Computed values

When monoclinic ordered RbK0.5Na0.5CuAs in Pm, #6 is calculated with PBEsol0, the theoretical minimum direct band gap is 2.328 eV.

When Pr2O2S in P-3m1 (+1.5% biaxial strain in the (11-20) plane, other dimensions held) is calculated with SevenNet-l3i5 (machine-learned potential), the energy relative to the unstrained structure is 6.067 meV atom⁻¹ and the average in-plane normal stress (+ tensile, − compressive) is 3.260 GPa.

We ran r2SCAN on orthorhombic IrF4 in Fdd2, #43 and found that its maximum local spin moment is 0.697 μ_B.

We ran r2SCAN+D3(BJ) on Mo2ReS4Se2 in Cm (at 4 GPa) and found that its theoretical energy gap is 0.0 eV.

When Mn3CoGa4 in P4/mmm (-1% biaxial strain in the (110) plane) is calculated with PBEsol, the magnetization M is 0.9 μ_B/atom.

We ran optPBE-vdW on Y2Cr3Al in R-3m and found that its E_form is 0.1 eV per atom.

When monoclinic MoLaN3 in P2_1/m, #11 is calculated with r2SCAN, the theoretical energy gap is 1.6 eV.

When scheelite-type MoCaO4 in I4_1/a, #88 (-0.8% biaxial strain in the (100) plane) is calculated with BEEF-vdW, the reciprocal of the direction-averaged inverse hole effective mass is 2.372 m_0, the energy relative to the unstrained structure is 0.883 meV atom⁻¹ and the average in-plane normal stress (+ tensile, − compressive) is -1.015 GPa.

When orthorhombic C6H11NO2 in Pna2_1, #33 (at 4 GPa) is calculated with HSE06+D3 (remark: doubtful: the cell isn't fully relaxed), the electron band mass is 1.77 m_0.

When orthorhombic ordered Cd0.2Hg0.8S0.4Se0.6 in Imm2, #44 is calculated with PET-MAD-S 1.6 (machine-learned potential), the isotropic shear modulus μ (Hill approximation) is 13.09 GPa, the Young's modulus (Voigt–Reuss–Hill average) is 36.08 GPa, the Hill-averaged Poisson ratio is 0.378, the longitudinal sound velocity v_l (polycrystalline) is 3.048 km/s, the transverse wave speed c_T in a polycrystalline solid is 1.350 km/s and the θ_D from elastic constants is 149.2 K.

When Ti3MoPd2 in P-3m1 is calculated with r2SCAN, the DOS within ~0.4 eV of E_F is 0.924 states/eV per atom.

When CdMgO2 in Cmc21 is calculated with TPSSh, the theoretical energy gap is 1.5 eV.

When tetragonal Li2Ba2STeF2 in P4mm, #99 is calculated with PBEsol, the average volume per atom is 22 Å3/atom.

We ran r2SCAN-L on Nb5Cd2 in I4/mmm and found that its DOS within ~0.2 eV of E_F is 0.866 states/eV per atom.

We ran HSE06+D3(BJ) on PbH3BrClF in Pnma and found that its theoretical minimum direct band gap is 4.114 eV and its reciprocal of the direction-averaged inverse hole effective mass is 2.663 m_0.

When monoclinic NiPd3Co2 in C2/m, #12 is calculated with PBEsol, the theoretical energy gap is 0.0 eV.

We ran r2SCAN on trigonal ZrLiNaF6 in P312, #149 and found that its E_form is -3.7 eV per atom.

When Ag4C4N4Te3S in Pm (+1.5% biaxial strain in the (001) plane) is calculated with Hartree-Fock, the onset of the high-absorption region (α ≥ 10/μm) is 9.018 eV, the R(589 nm) is 6.560 %, the RI at 589 nm is 1.689, the RI at 193 nm is 1.851 and the extinction coefficient at 193 nm is 0.000.

When triclinic C9F5N in P-1, #2 is calculated with r2SCAN, the mean clamped-ion dielectric constant is 2.649 and the mean long-wavelength refractive index is 1.628.

We ran mBEEF on trigonal Ti2RuO6 in P312, #149 and found that its DOS within ~0.2 eV of E_F is 0.299 states/eV per atom, its spin polarisation of the electronic states near the Fermi level is -99.31 % and its maximum local spin moment is 1.360 μ_B.

We ran HSE06 on triclinic C12H4At4Se2S4 in P-1, #2 and found that its theoretical energy gap is 0.0 eV.

When rhombohedral As2S2Se in R3m, #160 (-0.5% biaxial strain in the (0001) plane) is calculated with PBEsol+D3, the theoretical energy gap is 0.7 eV. Measurements on unstrained As2S2Se (amorphous) find an optical gap of 2.1 eV.

When Co2As in I4/mmm is calculated with PBEsol, the θ_D from elastic constants is 461.6 K.

When tetragonal PbHg2SiP4 in I-4, #82 is calculated with r2SCAN, the bulk elastic modulus is 68 GPa.

We ran PBEsol+D3(BJ) on trigonal In2Ag2MgSr in P-3m1, #164 and found that its DOS within ~0.2 eV of E_F is 0.428 states/eV per atom.

When monoclinic ordered Li0.5Na0.5BiTe2 in P2/m, #10 is calculated with PBEsol (remark: doubtful), the reciprocal of the direction-averaged inverse hole effective mass is 0.463 m_0.

We ran r2SCAN-L on cubic GaTi3C in Pm-3m, #221 and found that its theoretical energy gap is 0.0 eV.

When rhombohedral Al4AgCoRh2 in R-3m, #166 is calculated with r2SCAN, the theoretical energy gap is 0.0 eV.

We ran SevenNet-0 (machine-learned potential) on TaNbW2 in Pmmm (+3% biaxial strain in the (001) plane, other dimensions held) and found that its energy relative to the unstrained structure is 44.81 meV atom⁻¹ and its average in-plane normal stress (+ tensile, − compressive) is 12.95 GPa.

We ran r2SCAN on rhombohedral ZnSiO3 in R32, #155 (-1.5% biaxial strain in the (0001) plane) and found that its electron band mass is 0.34 m_0.

When trigonal NiPtFe8 in P3m1, #156 is calculated with EAM (force field), the bulk elastic modulus is 120 GPa.

When tetragonal Sn2PbBeAs4 in I-4, #82 is calculated with PET-MAD-S 1.6 (machine-learned potential), the E_form is 0.0 eV per atom.